compound & symmetry & system & functional & remark & result & measured \\
\hline
Co(0001) [P6$_{3}$/mmc] on an InGaAs$_{2}$(100) [P$\bar{4}$m2] [zincblende (110)] substrate & - & - & r2SCAN+rVV10 & - & minimum atom–atom distance between film and substrate 2.38 Å; dipole potential step across the interface 0.741 eV & - \\
Al$_{0.9375}$Ga$_{0.0625}$N/Al$_{0.75}$Ga$_{0.25}$N interface, strained to GaN (0001) & - & - & HSE06+SOC & - & E$_{c}$(Al$_{0.75}$Ga$_{0.25}$N) - E$_{c}$(Al$_{0.9375}$Ga$_{0.0625}$N) -0.323 eV; calculated energy gap of Al$_{0.9375}$Ga$_{0.0625}$N 4.93 eV; calculated energy gap of Al$_{0.75}$Ga$_{0.25}$N 4.54 eV & - \\
NiSb deposited on Si(100) & - & - & r2SCAN meta-GGA & - & areal energy density of the interface 0.716 J m⁻² & - \\
NiGe deposited on InGaP$_{2}$(001) & - & - & r2SCAN meta-GGA & - & areal energy density of the interface 0.968 J m⁻² & - \\
I4/mcm CuAl2(101) on Fm-3m RbI(100) & - & - & r2SCAN+rVV10 & this method failed a lab check: work of separation & work of interfacial separation 0.263 J m⁻² & - \\
MoSe$_{2}$(0001) [P6$_{3}$/mmc] on a MgTiO$_{3}$(0001) [R$\bar{3}$] substrate & - & - & r2SCAN+rVV10 & - & work of interfacial separation 0.417 J m⁻²; minimum atom–atom distance between film and substrate 2.79 Å; dipole potential step across the interface -0.157 eV & - \\
I-42d CuInSe2(110) on F-43m ZnSe(110) & - & - & r2SCAN+rVV10 with HSE06 band edges & - & E$_{v}$(CuInSe$_{2}$) - E$_{v}$(ZnSe) 0.665 eV; E$_{c}$(CuInSe$_{2}$) - E$_{c}$(ZnSe) -0.935 eV & the interface of ZnSe with CuInSe2: valence band offset = 0.7 eV (in size, ZnSe on CuInSe2, photoemission), conduction band offset = 0.84 eV (ZnSe's edge is the higher, from XPS valence offset and band gaps) \\
Li$_{2}$O(111) [Fm$\bar{3}$m] on an Al$_{2}$O$_{3}$(0001) [R$\bar{3}$c] substrate & - & - & r2SCAN+rVV10 & - & work of interfacial separation 1.94 J m⁻²; minimum atom–atom distance between film and substrate 1.80 Å; dipole potential step across the interface -1.76 eV & - \\
film of TiN(100) [Fm$\bar{3}$m] on SrTiN$_{2}$(001) [P4/nmm] & - & - & r2SCAN+rVV10 with HSE06 band edges & this method failed a lab check: a barrier's change between two metals on one substrate & electron Schottky barrier 0.239 eV; hole Schottky barrier 1.68 eV & - \\
In$_{0.1875}$Al$_{0.5625}$Ga$_{0.25}$Sb/GaAs$_{0.0625}$Sb$_{0.9375}$ interface, strained to GaAs$_{0.0625}$Sb$_{0.9375}$ (001) & - & - & HSE06+SOC & - & E$_{c}$(GaAs$_{0.0625}$Sb$_{0.9375}$) - E$_{c}$(In$_{0.1875}$Al$_{0.5625}$Ga$_{0.25}$Sb) -0.466 eV; E$_{v}$(In$_{0.1875}$Al$_{0.5625}$Ga$_{0.25}$Sb) - E$_{v}$(GaAs$_{0.0625}$Sb$_{0.9375}$) -0.136 eV; calculated energy gap of In$_{0.1875}$Al$_{0.5625}$Ga$_{0.25}$Sb 1.16 eV; calculated energy gap of GaAs$_{0.0625}$Sb$_{0.9375}$ 0.561 eV & - \\
PdS$_{2}$(001) [Pbca]/Ag$_{2}$SO$_{4}$(011) [Fddd] stack & - & - & r2SCAN+rVV10 with HSE06 band edges & - & E$_{v}$(PdS$_{2}$) - E$_{v}$(Ag$_{2}$SO$_{4}$) 0.948 eV; E$_{c}$(PdS$_{2}$) - E$_{c}$(Ag$_{2}$SO$_{4}$) -1.31 eV & - \\
Co$_{2}$FeSi(110) [Fm$\bar{3}$m] on a Pd(110) [Fm$\bar{3}$m] substrate & - & - & r2SCAN+rVV10 & - & work of interfacial separation 4.39 J m⁻²; minimum atom–atom distance between film and substrate 2.39 Å; contact potential across the interface 0.119 eV & - \\
Cr deposited on InAs(110) & - & - & r2SCAN meta-GGA & - & areal energy density of the interface 1.50 J m⁻² & - \\
GdVO$_{4}$(110) [I4$_{1}$/amd] on a SrSb$_{2}$O$_{6}$(11$\bar{2}$0) [P$\bar{3}$1m] substrate & - & - & r2SCAN+rVV10 & - & work of interfacial separation 1.70 J m⁻²; minimum atom–atom distance between film and substrate 2.06 Å; dipole potential step across the interface 0.0405 eV & - \\
P63/mmc Ti3AlC2(0001) on R-3 MgTiO3(01-12) & - & - & r2SCAN+rVV10 & this method failed a lab check: work of separation & work of interfacial separation 2.57 J m⁻² & - \\
Fd-3m Gd2Ti2O7(110) on F-43m InP(110) & - & - & r2SCAN+rVV10 & - & work of interfacial separation 0.351 J m⁻²; minimum atom–atom distance between film and substrate 1.65 Å; dipole potential step across the interface -1.36 eV & - \\
film of WN(0001) [P$\bar{6}$m2] on KAlF$_{4}$(102) [P4/mbm] & - & - & r2SCAN+rVV10 with HSE06 band edges & this method failed a lab check: a barrier's change between two metals on one substrate & electron Schottky barrier 2.94 eV; hole Schottky barrier 6.76 eV & - \\
InGaO$_{3}$(0001) [P6$_{3}$/mmc] on a Ta$_{2}$O$_{5}$(100) [C2/c] substrate & - & - & r2SCAN+rVV10 & - & work of interfacial separation 1.22 J m⁻²; minimum atom–atom distance between film and substrate 1.86 Å; dipole potential step across the interface 0.677 eV & - \\
BaSnO$_{3}$(100) [Pm$\bar{3}$m]/Si(100) [Fd$\bar{3}$m] stack & - & - & r2SCAN+rVV10 with HSE06 band edges & - & E$_{v}$(BaSnO$_{3}$) - E$_{v}$(Si) -2.69 eV; E$_{c}$(BaSnO$_{3}$) - E$_{c}$(Si) -1.22 eV & - \\
Li2Sr3Sn2 & Immm & partner: MgO(001), face: (0 0 1) & r2SCAN meta-GGA & - & work of adhesion to MgO(001) (r2SCAN) 0.21 J m⁻²; wetting ratio on MgO(001) (r2SCAN) 0.30; interfacial energy γ with the (001) surface of MgO calculated using the r2SCAN functional 1.23 J m⁻² & - \\
ilmenite-type LiNbO3 & R-3 & (0001) surface & r2SCAN meta-GGA & - & VBM depth below vacuum 7.01 eV & - \\
Mg$_{2}$TeSe & No. 160 & - & HSE06 hybrid DFT & - & smallest vertical energy difference, up to 5 eV, between the electron band and the next band near the conduction band edge in HSE06 1.81 eV & - \\
TiAl(101) deposited on fluorite-type ThO$_{2}$(110) & - & - & r2SCAN+rVV10 with HSE06 band edges & - & electron Schottky barrier 2.14 eV & - \\
TiN(100) [Fm$\bar{3}$m] on a BeSiN$_{2}$(100) [Pna2$_{1}$] substrate & - & - & r2SCAN+rVV10 & this method failed a lab check: work of separation & work of interfacial separation 1.96 J m⁻² & - \\
Ag(001) deposited on TiAl-terminated antiperovskite-type Ti$_{3}$AlC(001) & - & - & r2SCAN+rVV10 & - & work of separation (WoS) 2.34 J m⁻²; adhesion energy W$_{ad}$ (capped at twice the metal's surface energy) 2.34 J m⁻²; wetting angle 36.3 deg; equilibrium interface separation d$_{eq}$ 2.19 Å & - \\
Hg$_{0.4375}$Zn$_{0.5625}$Se$_{0.875}$Te$_{0.125}$/InP interface, strained to InP (110) & - & - & HSE06+SOC & - & E$_{v}$(Hg$_{0.4375}$Zn$_{0.5625}$Se$_{0.875}$Te$_{0.125}$) - E$_{v}$(InP) 0.0835 eV; calculated energy gap of Hg$_{0.4375}$Zn$_{0.5625}$Se$_{0.875}$Te$_{0.125}$ 0.852 eV; calculated energy gap of InP 1.38 eV & - \\
film of Pt(111) [Fm$\bar{3}$m] on Na$_{3}$As(0001) [P6$_{3}$/mmc], fit 2 & - & - & r2SCAN+rVV10 with HSE06 band edges & this method failed a lab check: a barrier's change between two metals on one substrate & electron Schottky barrier -0.0492 eV; hole Schottky barrier 0.766 eV & - \\
P63/mmc Zr(0001) on C2/m Lu2Si2O7(110) & - & - & r2SCAN+rVV10 with HSE06 band edges & this method failed a lab check: a barrier's change between two metals on one substrate & electron Schottky barrier 1.35 eV; hole Schottky barrier 5.37 eV & - \\
Ta2Tc & I4/mmm & - & r2SCAN+rVV10 & - & work of adhesion to the MgO(001) surface from r2SCAN with the rVV10 van der Waals correction 2.17 J m⁻² & - \\
WSSe on WSi2N4 & - & - & r2SCAN+rVV10 with HSE06 band edges & - & E$_{c}$(WSSe) - E$_{c}$(WSi$_{2}$N$_{4}$) -0.328 eV & - \\
ZrSe$_{3}$(001) [P2$_{1}$/m] on a Lu$_{2}$WO$_{6}$(001) [P2/c] substrate & - & - & r2SCAN+rVV10 & - & work of interfacial separation 0.489 J m⁻²; minimum atom–atom distance between film and substrate 3.12 Å; dipole potential step across the interface -0.662 eV & - \\
SrMg2O3 & P-3m1 & - & r2SCAN meta-GGA & - & volume 11.7 Å³ per atom & - \\